Calculated properties

According to PBEsol ΔSCF on r2SCAN+rVV10 geometries, an F atom (in F5Mo; bonded to Mo, and to Hf of the surface) of reacted MoF6 (split into F5Mo (on Hf and O) and F (on Hf)) on fluorinated m-HfO₂(001) with 7.6 bridging F/nm² (coverage 0.95 per nm²) (remark: its lab check passed, but had no case like this; one of several forms of this termination; the surface is metastable, as it has a lower form; other products may be lower) has a F 1s BE (vs. E_vac of the adsorbate-free surface, one-point calibration to experiment) of 691.63 eV.

At the rev-vdW-DF2//r2SCAN+rVV10 level, the reaction O(surface) + 2 HCl(g) → 2 Cl(surface) + H2O(g) on initially bare α-quartz SiO2(0001), closed by siloxane bridges, after replacing 1.4 O per nm² by 2 Cl each (1.44 nm² cell) (remark: not checked against measurements; a rebuilt layer, which a real surface needn't reach) shows a mean energy of reaction for building up this coverage from zero of -0.06 eV and an avg. reaction energy, initial coverage 0.7 nm⁻², final coverage as stated of 0.07 eV.